Simulation summary

Task: estimate the BSE on r²SCAN result for BiIn3S4 in Cc.
Answer: linear dichroism at the S 1s absorption edge 0.09 Mb and BSE depth of the lowest-energy S K-edge XAS peak below the CBM -0.6 eV

Task: estimate the BSE on r²SCAN result for MgAl2S4 in Pnma.
Answer: linear dichroism at the S 1s absorption edge 0.10 Mb and BSE depth of the lowest-energy S K-edge XAS peak below the CBM -2.8 eV

Task: estimate the BSE on r²SCAN result for monoclinic ordered ZnTe0.5S0.5 in Cm.
Answer: linear dichroism at the S 1s absorption edge 0.12 Mb and BSE depth of the lowest-energy S K-edge XAS peak below the CBM -2.3 eV

Q: What does BSE on r²SCAN give for tetragonal strontium disulfide in I4/mcm?
A: The linear dichroism at the S 1s absorption edge is 0.51 Mb and the BSE depth of the lowest-energy S K-edge XAS peak below the CBM is 2.4 eV.

Task: estimate the BSE on r²SCAN result for rhombohedral Sb2TeS2 in R3m.
Answer: linear dichroism at the S 1s absorption edge 0.14 Mb and BSE depth of the lowest-energy S K-edge XAS peak below the CBM -1.8 eV

Q: What does BSE on r²SCAN give for orthorhombic AgPtPS2 in Cmc21?
A: The linear dichroism at the S 1s absorption edge is 0.26 Mb and the BSE depth of the lowest-energy S K-edge XAS peak below the CBM is -0.1 eV.

Q: What does BSE on r²SCAN give for tetragonal ordered Mg0.2Cd0.8S in I-4?
A: The linear dichroism at the S 1s absorption edge is 0.01 Mb and the BSE depth of the lowest-energy S K-edge XAS peak below the CBM is -1.1 eV.

Task: estimate the BSE on r²SCAN result for hexagonal tungsten disulfide in P63/mmc.
Answer: linear dichroism at the S 1s absorption edge 0.36 Mb and BSE depth of the lowest-energy S K-edge XAS peak below the CBM -0.1 eV

Task: estimate the BSE on r²SCAN result for Dy4MgS7 in Cm.
Answer: linear dichroism at the S 1s absorption edge 0.08 Mb and BSE depth of the lowest-energy S K-edge XAS peak below the CBM -7.2 eV

Q: What does BSE on r²SCAN give for rhombohedral KSmS2 in R-3m?
A: The linear dichroism at the S 1s absorption edge is 0.06 Mb and the BSE depth of the lowest-energy S K-edge XAS peak below the CBM is -2.5 eV.

Q: What does BSE on r²SCAN give for rhombohedral ScIn3S6 in R3?
A: The linear dichroism at the S 1s absorption edge is 0.08 Mb and the BSE depth of the lowest-energy S K-edge XAS peak below the CBM is -0.1 eV.

Task: estimate the BSE on r²SCAN result for Ag2HgSnSe2S2 in C2.
Answer: linear dichroism at the S 1s absorption edge 0.20 Mb and BSE depth of the lowest-energy S K-edge XAS peak below the CBM -1.0 eV